SevenNet-l3i5 (machine-learned potential) run on Ag2POF5 (Imm2) finished: formation energy = -1.79 eV per atom
BLYP run on MgZn2WN4 (I-42m) (remark: doubtful: it includes the strain energy of another functional's geometry) finished: formation energy = -0.74 eV per atom